Calculated properties

Formula  Symmetry  System  Functional  Remark  Surface energy σ [J/m2]
B4PF9  Pnma, orthorhombic  (111) surface plane  r2SCAN  -  0.1
Tl2AsSe  P4/mmm, tetragonal  (001) surface plane  r2SCAN  -  0.3
L-Mg2NF  -  (101) surface plane  r2SCAN  -  1.1
KCuHfS3  Cmcm, orthorhombic  (010) surface plane  r²SCAN+rVV10  -  0.5
BaLaAgTe3  Cmcm, orthorhombic  (001) surface plane  r2SCAN  -  0.4
HfTi2O6  C2/m, monoclinic  (110) surface plane  r2SCAN  perhaps lowered by a distortion  0.9
Ag3Sb4Te8  P2/m, monoclinic  (011) surface plane  r²SCAN+rVV10  -  0.1
D8m pentamolybdenum trisilicide  -  (411) surface plane  PBEsol  -  2.8
MnNi2  P4/mmm  (113) surface  r2SCAN  -  2.2
MgHgCd2S4  I-42m, tetragonal  (101) surface plane  r²SCAN+rVV10  -  0.7
Y2Te2S  Fddd, orthorhombic  (012) surface plane  r²SCAN+rVV10  -  0.7
Sc2TcSi2  P4/mbm  (111) surface  r2SCAN  -  2.0